Formula & Symmetry & System & Theory & Remark & Result \\
\hline
bare CoO(100) & - & reaction CoCl2(PMe3)* + PMe3(g) → CoCl2(PMe3)2* at a top Co atom (originally bonded to 5 O), 1.42 nm² cell & r2SCAN+rVV10 & not checked against measurements; includes a rearrangement of the surface & ΔE of ligand uptake -0.75 eV \\
wurtzite AlN & P63mc & C on Al's site, net spin 1 μB at charge -2 and 0 μB at charge -3, in a metastable form at charge -2 & DFT (r2SCAN) & one charge is never the lowest (negative U); such barriers missed their lab check, and real ones can be far lower & classical electron trapping barrier from configuration-coordinate potential energy curves, defect charge -2 before capture 0.01 eV; ΔE$_{b}$ for e⁻ capture (Marcus), initial charge state -2 0.01 eV \\
Zr$_{2}$Al$_{2}$O$_{7}$ glass & - & reaction Zr-O + H2 → Zr-H + H-O of one molecule with one Zr-O bond, one typical site: 2.16 Å bond, attacked Zr with 6 O neighbors, leaving O with 1 Al and 2 Zr neighbors, angles to the bond 117° and 125° & rev-vdW-DF2 on r2SCAN+rVV10 geometries & barely checked against measurements; a learned potential made the glass; other bonds change too; probably about 0.2 eV too low, to judge by coupled cluster on molecules; the search is unsure in glasses with a metal; the attacked bond doesn't fully break & transition state energy E$_{TS}$ (referenced to the free gas and pristine glass) 2.52 eV; activation barrier ΔE‡ referenced to the molecule's most stable precursor state at the bond 1.55 eV \\
Cd_i in amorphous Si$_{3}$N$_{4}$ & - & q = +2 e, Fermi level in mid-gap, arithmetic mean over the global-minimum sites of the cells & r2SCAN+rVV10 on r2SCAN geometries & not checked against measurements; a learned potential made the glass; the guest binds to a flaw of the glass in some cells & dissolution energy relative to bulk Cd 1.80 eV; E$_{sol}$ vs. isolated Cd atom 0.47 eV \\
amorphous In-Ga mixed oxide with a molar In-to-Ga ratio of 2:1 & - & 13 non-hydroxyl O atoms (those within 4 Å of the defect) at interstitial H (charge +1; as a hydroxyl; nearest metals In at 2.5 Å, In at 2.7 Å, In at 2.7 Å, In at 2.8 Å and In at 2.9 Å) & DFT (r2SCAN) & not checked against measurements; a learned potential made the glass; without the cell's charged background, about 0.2 eV higher per unit of positive charge & average initial-state O 1s BE shift vs. the same atoms in the defect-free cell 0.12 eV \\
monoclinic ZrO2 & P21/c & C on O's site next to Cl on O's site, charge 0, spin 1/2, on the O site with 4 Zr at a mean 2.21 Å and the O site with 3 Zr at a mean 2.09 Å, about C1 symmetry, nucleus: Zr with 6 O at 2.07 to 2.36 Å and 1 C at 2.21 Å, 2.21 Å from the atom with the most spin & PBEsol on HSE06 geometries & this charge is never the stable one & quadrupolar coupling constant of ⁹¹Zr -27.1 MHz; Voronoi spin population of the atom 0.090 electrons \\
an extra Nb atom in amorphous TaB2 & - & relaxed from the largest voids, mean over sites & DFT (r2SCAN) & a learned potential made the glass & net Bader charge on Nb at the saddle point of the lowest-barrier jump 1.05 e; Bader volume of Nb at the saddle point of the lowest-barrier hop 12.8 Å³; magnetic moment of Nb at the easiest hop's saddle 0 μB; minimum Nb–neighbour separation at the saddle point of the most facile hop 2.18 Å \\
antipolar orthorhombic (Pbca) ZrO2 with Mg on 3.12% of the cation sites, compensating vacancies on 1.56% of the O sites and uncompensated vacancies on 1.56% of the O sites & - & stress-free, one quasi-random Zr31MgO62 cell & DFT (PBEsol) & not checked against measurements & min(a$_{pc}$, b$_{pc}$, c$_{pc}$) 5.019 Å; intermediate edge length of the pseudocubic cell 5.074 Å; maximum pseudocubic lattice parameter 5.235 Å \\
Si$_{3}$H$_{8}$* → SiH$_{3}$SiH$_{2}$* + SiH$_{3}$* on iPr-amd-precovered (1.3 nm⁻²) Ni/Si-terminated NiSi(111) & - & 1.54 nm² cell, iPr-amd: N,N'-diisopropylacetamidinate & rev-vdW-DF2 & this method missed its lab check on clean surfaces' barriers; the layer rearranges into a higher form than its reference, and a lower one may exist; the clean surface's cell may differ in width & change in transition-state energy from the clean surface, with both energies relative to the gas 0.07 eV \\
solid Ta(iPr-guan)(C5Me5)(NtBu) & - & molecular crystal, space group P21/c, 4 formula units per primitive cell & rev-vdW-DF2 & - & mean Ta-N bond length 2.061 Å; mean Ta-C bond length 2.468 Å; nearest C–H distance between neighboring molecules 2.59 Å; shortest H···H contact between neighboring molecules 2.14 Å; shortest C···C contact between neighboring molecules 3.36 Å \\
hafnium silicate (HfSiO$_{4}$) & I4$_{1}$/amd, tetragonal & Ge substitutional on Hf, charge +1, spin 1/2, about C1 symmetry, nucleus: Si with 4 O at 1.57 to 1.67 Å, 1.67 Å from the atom with the most spin & PBEsol on HSE06 geometries & - & Voronoi spin population of the atom -0.009 electrons \\
dititanium nitride (Ti$_{2}$N) & P4$_{2}$/mnm, tetragonal & diffusion of interstitial I & PBEsol on rescaled r2SCAN geometries & not checked against measurements; the lowest interstitial has a host atom off its site, which may take a high barrier to reach; in the undisturbed crystal it would dissolve less, bind to vacancies more strongly and perhaps move faster; the small cell strains the interstitial, raising its energy; the small cell strains the saddle, raising its energy; reaching this path from the most stable site may cost more & E$_{m}$ (3D diffusion, without ZPE) 2.17 eV; energy barrier to diffusion in 3D with zero-point vibrational energy from r2SCAN 2.16 eV \\
the gas-phase dissociation Co(CO)2(NO)(SMe2) → Co(CO)2(SMe2) + NO & - & - & ωB97M-V//ωB97X-D3(BJ) & not checked against measurements; spin-contaminated & ΔE$_{diss}$(0 K) 1.69 eV \\
the gas-phase protolysis ReF6 + HI → ReF5I + HF & - & - & ωB97M-V//ωB97X-D3(BJ) & this method missed its lab check on activation energies; strong spin-orbit coupling is left out & Δ‡H at 298 K (doublet PES, referenced to separated reactants) 115.7 kJ mol⁻¹ \\
reorganized amorphous Si$_{3}$N$_{4}$ network with fluorine and NH present & - & one impact of a neutral 25 eV H atom, normal incidence, impact parameter 1.77 Å to H (0.7 Å above the top) and 1.30 Å to N (at the top), slab at 0 K, depths below the host's highest atom, negative above it & r2SCAN molecular dynamics & one trajectory, not a mean; a learned potential made the glass & instantaneous depth of the bombarding particle 0.1 fs into the trajectory -2.86 Å; instantaneous depth of the bombarding particle 1 fs into the trajectory -2.23 Å; instantaneous depth of the bombarding particle 2 fs into the trajectory -1.60 Å; instantaneous depth of the bombarding particle 2.9 fs into the trajectory -0.97 Å; instantaneous depth of the bombarding particle 3.8 fs into the trajectory -0.34 Å; instantaneous depth of the bombarding particle 4.8 fs into the trajectory 0.29 Å \\
Si(100)-(2×1), with one H on each dimer atom & - & one impact of a neutral 15 eV Ar atom, incident along the normal, on a line that passes 1.92 Å from Si 1.2 Å below the top and 0.14 Å from Si 2.5 Å below the top, slab at 0 K, depths below the host's highest atom, negative above it & r2SCAN molecular dynamics & one trajectory, not a mean & distance between the projectile and the closest atom at time 1.3 fs 3.03 Å; distance between the projectile and the closest atom at time 8.9 fs 2.81 Å; distance between the projectile and the closest atom at time 16.6 fs 2.77 Å; distance between the projectile and the closest atom at time 24.3 fs 2.79 Å; distance between the projectile and the closest atom at time 32.4 fs 2.40 Å; distance between the projectile and the closest atom at time 41.7 fs 2.04 Å \\